When non-polar orthorhombic (Pbcn) HfO2 with La on 6.25% of the cation sites and F on 3.12% of the anion sites (stress-free, one quasi-random Hf30La2O62F2 cell) is calculated with r2SCAN+rVV10 (remark: not checked against measurements), the calculated band gap (counting any defect levels) is 5.34 eV.
We ran ωB97X-D3(BJ) on gaseous WSCl⁻ (triplet, anion of: chlorosulfidotungsten) (remark: a ground state's spin is unsure) and found that its Hirshfeld partial charge on tungsten is -0.18 e, its Hirshfeld partial charge on sulfur is -0.48 e, its Hirshfeld partial charge on chlorine is -0.33 e, its Hirshfeld ρ_s(W) is 2.09, its Hirshfeld ρ_s(S) is -0.10 and its Hirshfeld ρ_s(Cl) is 0.01.
We ran harmonic transition-state theory on RPBE//rev-vdW-DF2 on the reaction Al(acac)(CH3)* → Al(acac)* + CH3* on Mo(111) (acac: acetylacetonate) and found that its log10(k_1/s⁻¹), forward step, T = 200 °C is 5.4, its log10(k_1/s⁻¹), forward step, T = 300 °C is 6.7, its log10(k_1/s⁻¹), forward step, T = 400 °C is 7.7 and its log10 of the reverse rate constant in s⁻¹ at 300 °C, per site at unit coverages is 8.0.
We ran rev-vdW-DF2 with HSE06 band edges on a boron atom occupying a silicon lattice site (B_{Si}) in beta-Si3N4 (each chemical potential set to the energy per atom of the pure element) (remark: not checked against measurements) and found that its defect formation energy E^f for a mid-gap Fermi level is 0.67 eV and its stable charge state q at midgap E_F is -1 e.
When the 180° domain wall on (11-20) in R3c LiNbO3 (the Y wall, at +1% biaxial strain across the polar axis) is calculated with DFT-r2SCAN, the domain wall thickness 2ξ from a hyperbolic tangent fit is 2.6 angstrom.
When the reaction CH3NH2* → CH3NH* + H* on Al/Sc-terminated Al3Sc(111) is calculated with RPBE//rev-vdW-DF2, the E_TS − E_IS, with the adsorbed reactant as initial state is 1.27 eV and the transition-state energy relative to the gas-phase reactant is 0.62 eV.
We ran PBE0-D3(BJ) on gaseous Bi(OtBu)3 and found that its d_min(Bi-O), central atom to ligand is 2.039 angstrom, its longest Bi-O bond length, centre to ligand is 2.075 angstrom, its partial charge on the central Bi from IAO population analysis is 1.43 e and its net atomic charge of the central bismuth atom by Bader partitioning is 1.80 e.
We ran HSE06 on r2SCAN geometries on an In atom (bonded to 5 O; to 6 O without the defect; 1.93 Å from the defect) at an O vacancy (charge 0; the missing O was bonded to 1 In, 1 Ga and 1 Zn; nearest metals Zn at 1.6 Å, Ga at 1.9 Å, In at 1.9 Å, Ga at 2.6 Å and Ga at 3.0 Å) in InGaZnO4 in the amorphous state (remark: such values missed their lab check, which had only other elements; a learned potential made the glass) and found that its ¹¹⁵In NQCC (C_Q) is 270 MHz.
When the reaction Rh(EtCp)* + H* → Rh* + EtCpH* on Rh(111) (EtCpH: 1-ethylcyclopentadiene) is calculated with harmonic transition-state theory on RPBE//rev-vdW-DF2 (remark: the saddle is only one stage's, and another may be higher; DFT didn't follow the whole path), the 200 °C forward rate constant per site at unit coverages, log10(k/s⁻¹) is -4.9, the 300 °C forward rate constant per site at unit coverages, log10(k/s⁻¹) is -1.8, the 400 °C forward rate constant per site at unit coverages, log10(k/s⁻¹) is 0.4 and the log10 of the reverse rate constant in s⁻¹ at 300 °C, per site at unit coverages is 12.1.
We ran PBEsol + Landauer transport on O_i at an asymmetric Σ27 GB in bcc W ((1 -4 1)/(-11 -4 5), 35.4°) (site ranked 46 of 88 by stability with a machine-learned interatomic potential (1 = most stable), 0.78 solute atoms/nm²) (remark: the same calculation in r2SCAN missed its lab check on pure metals' clean boundaries; it moved off that site as it relaxed) and found that its RA_doped − RA_clean is 0.074 fΩ m², its area-specific resistance is 1.44 fΩ m², its average electron reflection coefficient, incident from the (1 -4 1) grain is 57.9 %, its average electron reflection coefficient, incident from the (-11 -4 5) grain is 57.0 % and its Landauer conductance divided by cross-sectional area is 0.3993 ×10¹⁵ S/m².
We ran DFT-r2SCAN on a Zn atom (bonded to 4 O; 2.48 Å from the defect) at an O vacancy (charge +2; the missing O was bonded to 1 Ga and 2 Zn; nearest metals Zn at 1.9 Å, Ga at 2.4 Å, Zn at 2.5 Å, Ga at 2.8 Å and Zn at 3.6 Å) in amorphous In-Ga-Zn oxide (In:Ga:Zn = 1:3:6) (remark: such values missed their lab check; a learned potential made the glass) and found that its electric quadrupole interaction constant C_Q(⁶⁷Zn) is -40.9 MHz and its quadrupolar asymmetry is 0.37.
When N vacancy at the (111) intrinsic stacking fault in BN in F-43m, no. 216 (net charge +1 e) is calculated with PBEsol on r2SCAN geometries (remark: not checked against measurements), the dopant segregation energy at the site closest to the fault plane, taken from the side of the polar fault with the lower dopant energy, negative values meaning segregation is favored is 0.257 eV and the dopant segregation energy at the most favorable site near the fault, taken from the side of the polar fault with the lower dopant energy, negative values meaning segregation is favored is 0.051 eV.